| Crystal | Space group | System | Functional | Hole eff. mass (directional harmonic avg.) [mₑ] | Strain energy [meV/atom] | Mean in-plane stress σ_∥ (positive = tensile) [GPa] |
|---|---|---|---|---|---|---|
| LaCuSTe | P21/c | +1.5% biaxial strain in the (010) plane | PBE+D3 | 0.420 | 3.729 | 1.663 |